formula; space group; case; theory; remark; mean electron mass [electron masses]; lab value
trigonal GaAl5P3As3; #156; +2% biaxial (0001) strain at constant perpendicular cell length; r2SCAN+rVV10; doubtful; 0.17; -
MgZn3O4; P3m1; +3% biaxial strain in the (0001) plane; r2SCAN meta-GGA; -; 0.23; -
rhombohedral Zn5S4Se; #160; -; PBE+D4; -; 0.16; -
InGa3P4; R3m; -1.5% biaxial strain in the (0001) plane; DFT (PBEsol); doubtful; 0.37; -
K4InTaCl12; R-3m; +1.5% biaxial strain in the (0001) plane; DFT (PBEsol); doubtful; 1.92; -
rutile titanium(IV) oxide; #136; +3% biaxial (001) strain at constant perpendicular cell length; GFN1-xTB (tight binding); doubtful; 1.25; unstrained TiO2 (anatase, I41/amd): electron mass 1 m_e (approximate)
ScInO3; R32; -; DFT (PBEsol); -; 0.34; -
monoclinic KH2PO3S; #8; +1% biaxial (010) strain at constant perpendicular cell length; DFT-LDA; -; 0.44; -
zirconium titanium sulfide Zr3TiS8; -; freestanding sheet; r2SCAN meta-GGA; -; 0.55; -
trigonal GeSiO4; #164; at 4 GPa; DFT (PBE); -; 0.50; -
tetragonal Hf2SnSiO8; #119; under biaxial strain of -3% in the (110) plane; r2SCAN meta-GGA; -; 0.59; -
tetragonal rubidium lead tin fluoride Rb2PbSnF6; #123; same cell size and shape as Cs2PbSnF6; mBJ; -; 0.57; -
Ga3AlPAs3; Amm2; +1.6% uniaxial strain along [010], other dimensions held; DFT (PBE); -; 0.05; -
trigonal copper aluminum gallium oxide Cu2AlGaO4; #164; -; DFT-LDA; -; 0.55; -
Cu2InScO4; P-3m1; +1.5% biaxial strain in the (11-20) plane, other dimensions held; DFT (PBE); -; 0.47; -
rhombohedral Ge3Si3N8; #146; -; DFT-LDA; -; 0.38; -
macedonite (lead(II) titanate); -; -; DFT-LDA; doubtful; 0.71; -
InGaSSe; -; freestanding sheet; MS2; -; 0.22; -
rhombohedral cadmium platinum hydride CdPtH6; #148; -; DFT-LDA; -; 0.36; -
trigonal lanthanum lutetium oxide (LaLuO3); #156; -; DFT (PBEsol); doubtful; 1.16; -
tetragonal strontium calcium hafnium oxide SrCaHf2O6; #123; at 3 GPa; DFT (PBEsol); -; 0.47; -
trigonal In2AlP2As; #156; -; DFT (PBE); -; 0.06; -
tetragonal cesium silver titanium sulfide Cs2Ag2TiS4; #132; -; DFT (PBEsol); -; 0.80; -
3C-carborundum; -; -; PBE+D3(BJ); -; 0.29; electron mass 0.31 m_e (zincblende)